- Sn2CaBaO6 in P4/mmm: PBE atomic volume 14.0 A^3/atom